Crystal & Space group & System & Theory & Remark & E$_{vac}$ − E$_{VBM}$ [eV] \\
\hline
NaAuSe2 & P21/c & (100) surface, 13.6 Å film & DFT-PBEsol & - & 5.2 \\
Y$_{3}$ScC$_{2}$Se$_{2}$ & P3m1, no. 156 & (11$\bar{2}$0) surface, 5.5 Å film & DFT-r2SCAN & - & 3.7 \\
AgCd2GaSe4 & Cm & (010) surface, 6.3 Å film & PBEsol+D3(BJ) & - & 5.3 \\
CoTeMoO$_{6}$ & P2$_{1}$2$_{1}$2, no. 18 & atomically thin sheet, 1 layer & DFT-HSE06 & not the ground state & 7.9 \\